La9Al5Se21 (R3), (11-20) surface by r²SCAN -> surface energy γ 0.58 J m⁻²
Al4Ta2Zr (321) surface (No. 139) by r²SCAN -> surface energy γ 2.28 J m⁻²
SnCu2K2Te4 (110) surface (No. 72) by r2SCAN+rVV10 -> surface energy γ 0.27 J m⁻²
Ga3Zn2Tb2 (100) surface (No. 63) by r²SCAN -> surface energy γ 1.37 J m⁻²
ScTl3Se3 (201) surface (No. 11) by r²SCAN -> surface energy γ 0.14 J m⁻²
GaV5C2 (015) surface (No. 71) by r²SCAN -> surface energy γ 2.81 J m⁻²
Ni4La3Si4 (015) surface (No. 71), nonmagnetic calculation by GGA-PBEsol (remark: perhaps lowered by a distortion) -> surface energy γ 1.32 J m⁻²
Ga7CoSi8O28 (01-1) surface (No. 1) by r²SCAN (remark: may be polar) -> surface energy γ 1.57 J m⁻²
CdAg2GeTeS3 (001) surface (No. 8) by r2SCAN+rVV10 (remark: may be polar) -> surface energy γ 0.91 J m⁻²
Y3CuGe3 (C2/m), (20-1) surface by r²SCAN -> surface energy γ 0.94 J m⁻²
Sc3SbS (Pnma), (001) surface by r2SCAN+rVV10 -> surface energy γ 1.32 J m⁻²
6H-Ru2InBa3O9 (10-10) surface by r²SCAN -> surface energy γ 0.95 J m⁻²
Co6Sc12Te (111) surface (No. 204) by r²SCAN -> surface energy γ 1.40 J m⁻²
Co3GdB2 (10-11) surface (No. 191) by r²SCAN -> surface energy γ 2.20 J m⁻²
GaSnTe (R-3m), (0001) surface by r2SCAN+rVV10 -> surface energy γ 0.12 J m⁻²
CuPd3Er4 (111) surface (No. 25) by r²SCAN -> surface energy γ 1.19 J m⁻²